otherwise clean Si0.5Ge0.5(001)(2×1) of an unrelaxed epilayer lattice-locked to silicon, −2.0% biaxial strain, reaction Ge2H5* → GeH2* + GeH3* (decomposition of an adsorbed fragment; the group's GeH3 moves to a surface Si atom that is three or more bonds from its site, and its Ge atom bonds to a surface Ge atom that is two bonds from its site) at the two atoms of one dimer (Si-Ge2H5 and Si-H), periodic surface cell, 2.36 nm²
functional: RPBE//r2SCAN+rVV10
remark: not checked against measurements; a bare dimer is flat rather than buckled in some state; one random arrangement of the alloy; the surface rearranged as it relaxed
energy of reaction to the product, lowest-energy site found: -0.53 eV

HCOOH* → CHOH* + O* on Ir(111) precovered with 7.8 Cl/nm², cell cross-section 1.03 nm^2
functional: r2SCAN+rVV10//rev-vdW-DF2
remark: not checked against measurements; the layer rearranges into a higher form than its reference, and a lower one may exist; the search may have missed a lower arrangement of the layer
ΔEr (each adsorbed species calculated separately): 0.60 eV